DFT results

| Crystal | Space group | System | Theory | Remark | l = 1 component of the spin population in the atom's PAW sphere [electrons] |
|---|---|---|---|---|---|
| HfZrO₄ | Pc, monoclinic | substitutional C on the O site paired with substitutional Mg on the Hf site (C_O–Mg_Hf), polar orthorhombic phase, Hf and Zr in alternate (001) planes, charge +1, spin 1/2, on the O site with 2 Hf and 1 Zr at a mean 2.11 Å, about C1 symmetry, nucleus: O with 1 C at 1.41 Å, 2 Zr at 2.17 to 2.34 Å and 1 Mg at 2.31 Å, 1.41 Å from the atom with the most spin | hybrid DFT (HSE06) | this charge is never the stable one | 0.052 |